Calculated properties

- m-HfO₂, Oᵢ–Si_{Hf}, charge +1, at a 3-fold site of O, C1 symmetry, local vibrational mode: the only one, mainly a stretch of O-O: r²SCAN KE(defect O)/KE(mode) 0.49, fraction of the mode's kinetic energy on one O atom 1.35 Å from the defect O atom 0.49
- 4H-SiC, Oᵢ–Cᵢ, 4H polytype, charge 0, C1 symmetry, local vibrational mode: the 2nd highest of 6: r²SCAN fraction of the mode's kinetic energy on a C atom 1.48 Å from the defect's O atom 0.44, KE(defect C)/KE(mode) 0.25, KE(defect O)/KE(mode) 0.20, fraction of the mode's kinetic energy on a Si atom 1.72 Å from the defect's C atom 0.03, angle of the mode eigenvector to the crystallographic c axis at the defect's carbon atom 81 deg
- α-quartz SiO₂ (P3₂21), Oᵢ–P_{Si}, charge +1, C1 symmetry, local vibrational mode: the highest of 2, shared by the defect's P and O, in a phonon gap: r²SCAN KE(defect O)/KE(mode) 0.47, fraction of the mode's kinetic energy on one O atom 1.47 Å from the defect O atom 0.24, KE(defect P)/KE(mode) 0.12, normalized kinetic energy distribution (KED) weight in the mode for a neighboring O atom 1.52 Å away from the defect's P 0.03, angle of the mode eigenvector to the crystallographic c axis at the defect's oxygen atom 40 deg
- ZnO, Hᵢ–Cu_{Zn}, charge +1, Cs symmetry, local vibrational mode: the 3rd highest of 4, a bend or wag of H across its bond to O: r²SCAN KE(defect H)/KE(mode) 0.84, normalized kinetic energy distribution (KED) weight in the mode for a neighboring O atom 0.97 Å away from the defect's H 0.10, angle of the mode eigenvector to the crystallographic c axis at the defect's hydrogen atom 27 deg